Formula, Space group, observed, Theory, Remark, Formation energy [eV per atom]
strontium iridium oxide (SrIrO3), P6_3mc, -, MACE-MPA-0 (machine-learned potential), -, -1.70
β-WSnO4, -, "WSnO4 (phase not stated): formation enthalpy = -1163 kJ/mol, or -2.009 eV/atom (298 K)", DFT-r2SCAN, -, -1.99
intermetallic MnPdPt4, C2/m, -, DFT-r2SCAN, not the ground state, -0.30
YbNi2B2C, I4/mmm, -, DFT-HSE06, doubtful: it includes the strain energy of another functional's geometry, -0.32
AlSiO3, P-31m, -, PBEsol+D3, doubtful: it includes the strain energy of another functional's geometry, -2.63
intermetallic Ni7Li3Cu2, Pmm2, -, DFT-r2SCAN, -, 0.03
cesium rubidium chromium fluoride (Cs2RbCrF6), Fm-3m, -, DFT-r2SCAN, -, -3.15
K2SCl4Br2, I4/m, -, DFT-r2SCAN, -, -1.10
intermetallic Sr3PdCu, P2_1/m, -, DFT-PBEsol, -, -0.23
Pb4Cd3TeS2Se4, Cm, -, SevenNet-l3i5 (machine-learned potential), -, -0.50
Ni9GeSb2, P4/mmm, -, PET-OMat-S (machine-learned potential), -, -0.18
In5NP4, R3m, -, vdW-DF3-opt2, doubtful: it includes the strain energy of another functional's geometry, -0.06
vanadium molybdenum silicide (V2MoSi), Ama2, -, DFT-HSE06, doubtful: it includes the strain energy of another functional's geometry, -0.57
CsRbHg3Sn2S8, P1, -, DFT-r2SCAN, -, -0.67
Sn2Si3Ge2C, Pm, -, PET-OMat-S (machine-learned potential), -, 0.30
Sr2ZnAsSb, Cmc2_1, -, DFT-r2SCAN, -, -1.09